{"compound": "Na2VF4", "space_group": "Cmmm", "method": "DFT (r2SCAN)", "crystallographic density D_x [g/cm3]": 2.95, "energy relative to competing phases [meV per atom]": 29, "E_coh [eV atom⁻¹]": 4.46}
{"compound": "VCl2F2", "space_group": "I4/mmm", "method": "r²SCAN+rVV10", "crystallographic density D_x [g/cm3]": 2.66, "energy relative to competing phases [meV per atom]": 14, "E_coh [eV atom⁻¹]": 4.15}
{"compound": "tetragonal CsUOCl4", "space_group": "No. 124", "method": "DFT (r2SCAN)", "crystallographic density D_x [g/cm3]": 3.86, "energy relative to competing phases [meV per atom]": -23, "E_coh [eV atom⁻¹]": 4.48}
{"compound": "Fe(OH)Br", "space_group": "C2/m", "method": "r²SCAN+U+rVV10", "crystallographic density D_x [g/cm3]": 4.31, "energy relative to competing phases [meV per atom]": -46}